Computed values

Formula, Space group, Method, Remark, Mixing enthalpy with respect to C2/m Pb2Ti4O9F2 and C2/m Pb2Ti4O9Cl2 [meV atom⁻¹]
Pb2Ti4O9ClF, #8, DFT-LDA, doubtful: the cell and its end members may not have kept one structure, -1.502